MgZnYSi2 [Pmmm] was studied in AM05 (remark: doubtful: it includes the strain energy of another functional's geometry), where its mixing energy relative to Mg2YSi2 and Zn2YSi2 in the P4/mmm structure equals -14.72 meV/atom.